{"formula": "Cu₂NpGe₂", "sg": "#139", "xc": "DFT (r2SCAN)", "E_f [eV/atom]": -0.45}
{"formula": "SnMg₄BaSb₂", "sg": "#123", "xc": "HSEsol", "V/N [Å3/atom]": 28.4}
{"formula": "Mn₅Ni₂O₁₂", "sg": "#2", "xc": "DFT (PBE)", "computed min. direct gap [eV]": 0.60}
{"formula": "ZrCaRbF₇", "sg": "#63", "xc": "hybrid DFT (HSE06)", "computed min. direct gap [eV]": 8.45}
{"formula": "Cs₂Se₂", "sg": "#189", "xc": "r2SCAN+rVV10", "E_f [eV/atom]": -1.15}
{"formula": "ZnCaOS", "sg": "#156", "xc": "r2SCANh", "E_f [eV/atom]": -2.10}
{"formula": "BiO2", "sg": "C2/c", "xc": "an optimally tuned hybrid (PBE-based)", "tuned short-range exact-exchange mixing parameter [%]": 16.3, "⟨r²⟩ − ⟨r⟩² of the Wannier function used for tuning [Å²]": 1.05}
{"formula": "W₂Mn₃Br₁₂", "sg": "#12", "xc": "r2SCAN+U+rVV10", "V/N [Å3/atom]": 29.7}
{"formula": "BiEuO₄", "sg": "#70", "xc": "r2SCAN+rVV10", "remark": "the magnetic order is undecided", "net magnetic moment μ [Bohr magnetons per atom]": 0.00}
{"formula": "BiLi₄Se₂Br₃", "sg": "#166", "xc": "r2SCAN+D4", "mass density [g/cm3]": 4.77, "energy relative to the most stable decomposition products [meV per atom]": 13}
{"formula": "RbPt3Hg5", "sg": "P6/mmm", "xc": "DFT (r2SCAN)", "K0 [GPa]": 79}
{"formula": "MgMnO2(OH)2", "sg": "P21/c", "xc": "r2SCAN+rVV10", "V/N [Å3/atom]": 7.6}
{"formula": "Mg(SO3F)2·2H2O", "sg": "P-1", "xc": "DD-r2SCANH", "computed bandgap energy [eV]": 11.09}
{"formula": "GdCoO3", "sg": "Pnma", "measured": "density 8.397 g/cm³ (perovskite, from unit-cell volume)", "xc": "DFT (PBE)", "mass density [g/cm3]": 8.17, "energy relative to the most stable decomposition products [meV per atom]": 25, "atomisation energy per atom [eV/atom]": 5.84}
{"formula": "AuTeI", "sg": "P21/c", "measured": "optical gap 0.9 eV (approximate value, spectral reflectance)", "xc": "hybrid DFT (HSE06)", "computed bandgap energy [eV]": 1.44}
{"formula": "MoTaPb₂O₆", "sg": "#12", "xc": "r2SCAN+U", "modulus of rigidity (G) [GPa]": 60.1, "elastic modulus [GPa]": 162}